DFT results

According to r²SCAN with HSE06 band edges, interstitial H in SiO2 (space group I-42d) (in the growth that favours it most) has a formation energy with Fermi level at valence band top (charge +1) of -1.82 eV, a formation energy with Fermi level at valence band top (charge 0) of 3.05 eV and a formation energy with Fermi level at valence band top (charge -1) of 8.14 eV.

According to r²SCAN+rVV10 with HSE06 band edges, S(O) in Cs₂O₂ (space group #71) (under the most favorable growth conditions for the defect) (remark: further charges may be stable) has a formation energy with Fermi level at valence band top (charge 0) of 6.17 eV.

According to r²SCAN+rVV10 with HSE06 band edges, Pr on Sr's site in Sr2GaAlSe5 (space group Cmc21) (site 4a at 0 0.12 0.38, in the growth that favours it most) has a formation energy with Fermi level at valence band top (charge +1) of -1.27 eV and a formation energy with Fermi level at valence band top (charge 0) of 0.97 eV.

At the r²SCAN with HSE06 band edges level, Zr(Zn) in ZnSe (under the most favorable growth conditions for the defect) (remark: further charges may be stable) shows a formation energy with Fermi level at valence band top (charge +2) of -0.98 eV, a formation energy with Fermi level at valence band top (charge +1) of 0.37 eV and a formation energy with Fermi level at valence band top (charge 0) of 2.53 eV.

At the r²SCAN+rVV10 with HSE06 band edges level, Seᵢ in CdZnSe₂ (space group #8) (under the most favorable growth conditions for the defect) shows a formation energy with Fermi level at valence band top (charge +2) of 1.56 eV, a formation energy with Fermi level at valence band top (charge +1) of 1.52 eV, a formation energy with Fermi level at valence band top (charge 0) of 1.83 eV, a formation energy with Fermi level at valence band top (charge -1) of 4.36 eV and a formation energy with Fermi level at valence band top (charge -2) of 6.46 eV.

According to r²SCAN with HSE06 band edges, P(Si) in Y₃CuSiS₇ (space group #173) (under the most favorable growth conditions for the defect) (remark: further charges may be stable) has a formation energy with Fermi level at valence band top (charge +1) of -1.05 eV, a formation energy with Fermi level at valence band top (charge -1) of 3.42 eV, a formation energy with Fermi level at valence band top (charge -2) of 6.19 eV and a formation energy with Fermi level at valence band top (charge -3) of 8.69 eV.

According to r²SCAN+rVV10 with HSE06 band edges, Sn(Ag) in Ag₂SnTeS₂ (space group #44) (under the most favorable growth conditions for the defect) (remark: further charges may be stable) has a formation energy with Fermi level at valence band top (charge +3) of 0.54 eV, a formation energy with Fermi level at valence band top (charge +1) of 0.14 eV and a formation energy with Fermi level at valence band top (charge 0) of 1.07 eV.

At the r²SCAN with HSE06 band edges level, V on In's site in BiInO3 (space group Pna21) (in the growth that favours it most) shows a formation energy with Fermi level at valence band top (charge -4) of 16.10 eV.